- BaCa3S4 [Cmmm], P-1 atomic arrangement: r2SCAN volume 25.7 Å³ per atom
- TaMoSi2C4 [P3m1]: mBEEF volume 11.8 Å³ per atom
- InMoN2 [R-3m]: PBEsol lattice constant a 2.966 Å, lattice constant c 19.99 Å, density 7.808 g/cm³, mean distance to the nearest neighbour 2.242 Å
- V2Si2O7 [Fd-3m]: PBEsol (remark: without LO-TO splitting) top optical phonon 915 cm⁻¹
- AlSiO3 [P-31m]: TASK mean electron mass 1.28 electron masses
- HfSb [P63/mmc]: PET-OMat-S (machine-learned potential) energy of formation -0.40 eV per atom
- MgZnNa4Si2Se8 [Amm2], under an applied pressure of 1 GPa: HSE06 theoretical band gap 2.26 eV
- Hf4ZrN4 [I4/m]: PBEsol volume 12.8 Å³ per atom
- GaAl4As4Sb [Imm2], ε_biax = +1.5% in the (001) plane: PBEsol theoretical band gap 0.82 eV
- Zr3Rh2PdAlIn2 [Amm2], ε_biax = +2% in the (001) plane: PET-OMAD-S (machine-learned potential) volume 18.5 Å³ per atom
- Ca5Bi2OSe [P4/mmm]: SG4 elastic Debye temperature 277.5 K
- RbKZnTe [F-43m]: RPA@r2SCAN (remark: doubtful: it includes the strain energy of another functional's geometry) energy of formation -0.70 eV per atom